At the r2SCAN+rVV10 level, a Ba3MgCdSb2Te2(10-17) slab (space group R3m) shows a specific surface energy of 0.4 J/m^2. At the DFT-r2SCAN level, BaLaPtSi3 (space group Cmme) shows a bulk modulus of 82 GPa. According to DFT-r2SCAN, a Mg3Ga2Te4O18(03-32) slab (space group P321) has a specific surface energy of 1.4 J/m^2. According to DFT-r2SCAN, an Au2Al3O6(0001) slab (space group P-62m) has a specific surface energy of 0.9 J/m^2. At the DFT-r2SCAN level, Rh5Pt2 (space group R-3m) shows a bulk modulus of 279 GPa. At the DFT-r2SCAN level, the (11-24) surface of LaPt2Al (space group P63/mmc) shows a vacuum work function of 3.6 eV. According to r2SCAN+rVV10, NaAl2TaN4 (space group P-3m1) has a mean atomic volume of 11 Å^3/atom. At the HSE06's gap, shifted by Allen-Heine-Cardona theory (r2SCAN) and a learned potential's expansion (of a structure that only it relaxed) level, cubic double perovskite strontium aluminum niobate shows a renormalized bandgap at 300 K with phonons from r²SCAN of 3.94 eV. According to r2SCAN+rVV10, a Sc2Hf5S13(0001) slab (space group R3) (remark: may be polar) has a specific surface energy of 0.4 J/m^2. At the DFT-r2SCAN level, a SnTe3(11-26) slab (space group R-3m) shows a specific surface energy of 0.1 J/m^2. According to DFT-r2SCAN, MgCu2-type SrAl2 (space group Fd-3m) has a charge-current spin polarization P_j (majority spin positive) of 0.00 %, a smallest principal plasma frequency of 5.39 eV, an ω_p (maximum over directions) of 5.39 eV, a resistivity–MFP product of 13.4 10⁻¹⁶ Ω m², a ρ_0λ along the optimal transport axis of 13.4 10⁻¹⁶ Ω m² and a ρλ figure of merit along the least favorable axis of 13.4 10⁻¹⁶ Ω m². According to r2SCAN+U, Pr2NiO4 (space group Cmce) (remark: 4f moments left out) has a maximum local magnetic moment of 1.61 μ_B, a magnetisation μ_0M of 0.00 T and an E(lowest non-FM order) − E(FM) of -122 meV per magnetic atom. At the DFT-HSE06 level, gadolinium oxide (Gd2O3) (space group P6_3mc) shows a theoretical energy gap of 5.3 eV. When Gd2O3 (Ia-3) is measured, the band gap is 5.3 eV (approximate). According to DFT-r2SCAN, Lu2Os2O7 pyrochlore has a rigidity modulus of 95 GPa and a Young's modulus E of 249 GPa. At the r2SCAN+U level, K18Ni10Sn11O40 (space group P1) shows a rigidity modulus of 54 GPa and a Young's modulus E of 138 GPa. At the r2SCAN+rVV10 level, Mg19Cd5Te23 (space group Amm2) shows a theoretical direct gap E_g^dir of 2.08 eV. According to DFT-r2SCAN, Hf4ZrC4N (space group C2/m) has a theoretical density of 11.57 g/cm³, an energy above the convex hull of competing phases of 8 meV atom⁻¹, a cohesive energy (E_coh) of 7.92 eV atom⁻¹ and a density of states at the Fermi level of 0.15 per eV per atom. At the DFT-r2SCAN level, ScTiFe4 (space group F-43m) shows a ΔE_f of -0.2 eV atom⁻¹. According to DFT-r2SCAN, LiGdCu8Sb6F48 (space group Fm-3m) has a rigidity modulus of 13 GPa and a Young's modulus E of 35 GPa. According to DFT-r2SCAN, lanthanum hafnate pyrochlore has a bulk modulus of 176 GPa. According to derived from a search for surface states (r2SCAN), LaAgO2 (space group R-3m) has a bulk bandgap retention at the surface with a semilocal functional of 89 %. According to r2SCAN+rVV10, Ag2MgGeSe4 (space group P-42m) has a net spin moment of 0.0 μ_B/atom. At the DFT-r2SCAN level, PbScIn5Hf(BO3)8 (space group R3) shows a mean atomic volume of 11 Å^3/atom. At the DFT-r2SCAN level, Lu2In4O9 (space group P6_3cm) shows a theoretical density of 7.83 g/cm³, an energy above the convex hull of competing phases of 60 meV atom⁻¹ and a cohesive energy (E_coh) of 5.35 eV atom⁻¹. At the DFT-r2SCAN level, Ti4V2Ga2Ge4C3 (space group Cmc21) shows a rigidity modulus of 98 GPa and a Young's modulus E of 242 GPa. At the PBEsol+U+V (U and V by linear response) level, MnSiAs2O6 (space group P-1) (element: Mn) shows a maximum local magnetic moment (PBEsol+U+V) of 4.09 μ_B. At the DFT-r2SCAN level, IrBi2 (space group Pa-3) shows a bulk modulus of 108 GPa. At the DFT-PBEsol level, a Sc2AlC(10-11) slab (space group P6_3/mmc) shows a specific surface energy of 1.2 J/m^2. According to DFT-r2SCAN, BaNb2O4 (space group Cmm2) has a net spin moment of 0.0 μ_B/atom. At the DFT-r2SCAN level, Rh2ZnGa (space group Fm-3m) shows a ΔE_f of -0.7 eV atom⁻¹. At the DFT-r2SCAN level, the (10-11) surface of Ni6Ge2Si (space group P-62m) (no spin) shows a specific surface energy of 1.8 J/m^2. According to DFT-r2SCAN, Au3Cd3In4 (space group Im-3m) (nonmagnetic calculation) has a mean atomic volume of 23 Å^3/atom.